Computed values

Task: estimate the rev-vdW-DF2 result for the band of the O-H stretch of OH bonded to In (2 modes per cell) at the reacting site before the step In-O-H* + HfCl4 → In-O-HfCl3* + HCl (earlier: InMe3 binds at O-H and loses Me as CH4, then H2O replaces the grafted group's Me with OH, releasing CH4 (twice)) on α-cristobalite SiO2(101) with 4.9 single silanols per nm² (1.6 nm² cell).
Answer: average interatomic distance in the bonds that stretch 0.973 Å